Calculated properties

Q: What does r²SCAN with semicore states give for the 84 O atoms in amorphous gallium-zinc oxide (1:2 Ga:Zn) (defect-free, melt-quenched sample 3) (remark: such values missed their lab check; a learned potential made the glass)?
A: The all-site mean magnitude of C_Q (e²qQ/h) for ¹⁷O is 3.68 MHz, the magnitude of the ¹⁷O quadrupole coupling constant C_Q averaged over the 37 atoms with 3 metal nearest neighbors is 4.87 MHz and the magnitude of the ¹⁷O quadrupole coupling constant C_Q averaged over the 47 atoms with 4 metal nearest neighbors is 2.74 MHz.

Task: estimate the HSE06 on r²SCAN geometries result for amorphous indium-zinc oxide (2:1 In:Zn) (no defects) (remark: such values missed their lab check; a learned potential made the glass).
Answer: average absolute oxygen-17 quadrupole coupling constant C_Q (mean of 8 quenched samples) 2.91 MHz, average absolute oxygen-17 quadrupole coupling constant C_Q (smallest of 8 quenched samples) 2.78 MHz, average magnitude of the ¹⁷O quadrupole coupling constant C_Q, highest of 8 melt-quenched structures 3.11 MHz, 1σ dispersion of the mean absolute C_Q(¹⁷O) over 8 quenched samples 0.11 MHz, mean size of the quadrupole coupling C_Q of ⁶⁷Zn, mean over 8 quenched samples 21.3 MHz and minimum mean magnitude of the ⁶⁷Zn nuclear quadrupole coupling constant C_Q over 8 quenched samples 20.1 MHz

Q: What does LAK on r²SCAN geometries give for the 102 O atoms in amorphous indium-zinc oxide (5:1 In:Zn) (defect-free, melt-quenched sample 7) (remark: such values missed their lab check; a learned potential made the glass)?
A: The all-site mean magnitude of C_Q (e²qQ/h) for ¹⁷O is 2.74 MHz, the magnitude of the ¹⁷O quadrupole coupling constant C_Q averaged over the 30 atoms with 3 metal nearest neighbors is 3.97 MHz and the magnitude of the ¹⁷O quadrupole coupling constant C_Q averaged over the 72 atoms with 4 metal nearest neighbors is 2.22 MHz.

Task: estimate the r²SCAN with semicore states result for the 108 O atoms in amorphous indium-gallium oxide (2:1 In:Ga) (defect-free, melt-quenched sample 7) (remark: such values missed their lab check; a learned potential made the glass).
Answer: all-site mean magnitude of C_Q (e²qQ/h) for ¹⁷O 3.63 MHz, magnitude of the ¹⁷O quadrupole coupling constant C_Q averaged over the 55 atoms with 3 metal nearest neighbors 4.65 MHz and magnitude of the ¹⁷O quadrupole coupling constant C_Q averaged over the 52 atoms with 4 metal nearest neighbors 2.59 MHz

Task: estimate the LAK on r²SCAN geometries result for the 108 O atoms in amorphous In-Ga oxide (In:Ga = 1:5) (defect-free, quenched sample 6) (remark: such values missed their lab check; a learned potential made the glass).
Answer: all-site mean magnitude of C_Q (e²qQ/h) for ¹⁷O 4.90 MHz, magnitude of the ¹⁷O quadrupole coupling constant C_Q averaged over the 6 atoms with 2 metal nearest neighbors 4.77 MHz, magnitude of the ¹⁷O quadrupole coupling constant C_Q averaged over the 94 atoms with 3 metal nearest neighbors 5.05 MHz and magnitude of the ¹⁷O quadrupole coupling constant C_Q averaged over the 8 atoms with 4 metal nearest neighbors 3.21 MHz

Q: What does r²SCAN with semicore states give for an amorphous multicomponent oxide with In, Ga and Zn cations in a mole ratio of 1:1:2 (no defects) (remark: such values missed their lab check; a learned potential made the glass)?
A: The average absolute oxygen-17 quadrupole coupling constant C_Q (mean of 8 quenched samples) is 3.51 MHz, the average absolute oxygen-17 quadrupole coupling constant C_Q (smallest of 8 quenched samples) is 3.29 MHz, the average magnitude of the ¹⁷O quadrupole coupling constant C_Q, highest of 8 melt-quenched structures is 3.67 MHz, the 1σ dispersion of the mean absolute C_Q(¹⁷O) over 8 quenched samples is 0.11 MHz, the mean size of the quadrupole coupling C_Q of ⁶⁷Zn, mean over 8 quenched samples is 23.2 MHz and the minimum mean magnitude of the ⁶⁷Zn nuclear quadrupole coupling constant C_Q over 8 quenched samples is 20.7 MHz.